| Compound | Symmetry | Method | Result |
|---|---|---|---|
| KCdAs | P4/nmm | PBE | volume 28.4 Å³/atom |
| tetragonal RhTi | - | r2SCAN | shear modulus 54 GPa; Young's modulus 148 GPa |